Calculated properties

| Crystal | Functional | Valence offset (film less substrate) [eV] | Conduction offset (film less substrate) [eV] |
|---|---|---|---|
| C2/c Ta2O5(110) on R-3c Al2O3(01-12), fit 2 | r2SCAN+rVV10 with HSE06 band edges | 0.512 | -3.00 |
| Sr₂NI(10-11)/Si(100) heterojunction | r2SCAN+rVV10 with HSE06 band edges | -0.0123 | 1.67 |
| TeO₃(01-12)/KI(100) heterojunction | r2SCAN+rVV10 with HSE06 band edges | -1.47 | -3.03 |
| Pa-3 SrN2O6(110) on I-42d CuAlTe2(110) | r2SCAN+rVV10 with HSE06 band edges | -4.80 | -1.13 |